We ran r²SCAN on B diffusion along the Σ5 (310)[001] symmetric tilt grain boundary in fcc Ir (remark: this method missed its lab check) and found that its ΔE_sub of B relative to the most stable B state there is 1.14 eV and its interstitial B energy relative to the most stable B site there is 0.00 eV. We ran RPBE on B diffusion along the W Σ13(431)[1̄11] symmetric tilt GB (bcc) (remark: the same calculation in r2SCAN missed its lab check) and found that its ΔE_sub of B relative to the most stable B state there is 1.68 eV and its interstitial B energy relative to the most stable B site there is 0.00 eV.